First-principles data

- Zn$_3$GaAl$_{12}$ [P4/mmm]: DFT (r2SCAN) average Bader charge of Zn -0.62 e, average Bader charge of Ga -0.89 e, average Bader charge of Al 0.23 e
- Ba$_2$SrCaAu [P4/mmm]: DFT (r2SCAN) average Bader charge of Ba 0.94 e, average Bader charge of Sr 1.02 e, average Bader charge of Ca -1.00 e, average Bader charge of Au -1.89 e
- Na$_2$HI [P4/nmm]: DFT (r2SCAN) average Bader charge of Na 0.85 e, average Bader charge of H -0.82 e, average Bader charge of I -0.89 e
- ErRh3Si2 [Imma]: DFT (r2SCAN) average Bader charge of Er 1.73 e, average Bader charge of Rh -0.98 e, average Bader charge of Si 0.60 e
- C$_{14}$H$_{17}$ClN$_2$O$_3$ [P$\bar{1}$]: r2SCAN+rVV10 average Bader charge of C 0.28 e, average Bader charge of H 0.08 e, average Bader charge of O -1.19 e, average Bader charge of N -0.68 e, average Bader charge of Cl -0.29 e
- Sc$_2$S$_3$ [P$\bar{3}$m1]: r2SCAN+rVV10 average Bader charge of Sc 1.85 e, average Bader charge of S -1.23 e
- Cu$_6$Zn$_6$Sn [Immm]: DFT (r2SCAN) average Bader charge of Cu -0.19 e, average Bader charge of Zn 0.15 e, average Bader charge of Sn 0.21 e
- La$_2$PdAu$_2$ [C2/m]: DFT (r2SCAN) average Bader charge of La 1.56 e, average Bader charge of Pd -0.82 e, average Bader charge of Au -1.15 e
- Hf6RuZn [I4/mmm]: DFT (r2SCAN) average Bader charge of Hf 0.52 e, average Bader charge of Ru -1.97 e, average Bader charge of Zn -0.94 e
- ScTa$_4$C$_4$ [I4/m]: DFT (r2SCAN) average Bader charge of Sc 1.57 e, average Bader charge of Ta 1.64 e, average Bader charge of C -2.03 e
- SrIrCu2 [R-3m]: DFT (r2SCAN) average Bader charge of Sr 1.41 e, average Bader charge of Ir -1.10 e, average Bader charge of Cu -0.16 e
- NdMgPt [P-62m]: DFT (r2SCAN) average Bader charge of Nd 1.42 e, average Bader charge of Mg 1.40 e, average Bader charge of Pt -2.83 e